Calculated properties

HSE06+D3 predicts that CoS2 (space group Pa-3) has a calculated band gap of 0.0 eV. When CoS2 (Pa-3) is measured, the band gap is 0 eV (a metal, no gap).

DD-RSH-CAM with spin-orbit coupling predicts that trigonal SbI₃ (on the r2SCAN+rVV10 structure) has a calculated band gap of 2.5 eV. As measured, SbI3 (R-3) has a band gap of 2.3 eV.